1. NH2 adsorbed on Ru(0001) precovered with 2.5 acac per nm², 1.59 nm² cell, acac: acetylacetonate: optB88-vdW//rev-vdW-DF2 (remark: the same calculation in rev-vdW-DF2 missed its lab check on clean surfaces) formation energy (against NH3(g) and H2(g)) -0.74 eV